Calculated properties

formula & space group & functional & result \\
\hline
F$_{4}$H$_{2}$KTl & I422, #97 & r²SCAN shifted to the HSE06 gap & onset of direct absorption at 1 per μm 6.48 eV; calculated onset above band gap 0.72 eV; onset of direct absorption at 10 per μm 6.54 eV; direct absorption at 589 nm 0.00 per μm; efficiency of an ideal solar cell 0.5 μm thick by direct absorption 0.0 % \\
Ba$_{3}$LaIr$_{2}$O$_{9}$ (barium lanthanum iridium oxide) & P6$_{3}$/mmc, #194 & DFT-r2SCAN & energy of formation -2.31 eV/atom \\